DFT results

SiO2 on Si0.75Ge0.25(110) with the in-plane lattice parameter of the Si0.75Ge0.25 fixed to that of Si, Si dangling bond (backed by three Si, a centre of the Pb family) near the interface, 0.7 Å into the Si0.75Ge0.25 from interface 2, total charge 0, reaction: Si• + HF → Si-F + H | r²SCAN + harmonic transition-state theory (remark: one path at one site in one model; the released atom ends up bonded, not free; only H's modes are counted; no tunnelling; not checked against measurements) | forward kinetic isotope effect, kH/kD, at 125 °C 5.9 | forward kinetic isotope effect, kH/kD, at 400 °C 2.9 | kr,H/kr,D at 125 °C 2.1 | kr,H/kr,D at 400 °C 1.7
silicon dangling bond backed by one germanium, one oxygen and one silicon atom near the interface of HfO2/SiO2 on Si0.75Ge0.25(001) strained to the silicon lattice, 0.6 Å into the Si0.75Ge0.25 from interface 1, the upper (001) face of Si0.75Ge0.25 against SiO2, total charge 0, reaction: Si-H + H2S → Si-SH + H2 | r²SCAN + harmonic transition-state theory (remark: one path at one site in one model; an end point may not be fully relaxed; the reactants have a lower arrangement; only H's modes are counted; no tunnelling; not checked against measurements) | forward kinetic isotope effect, kH/kD, at 125 °C 2.3 | forward kinetic isotope effect, kH/kD, at 400 °C 1.9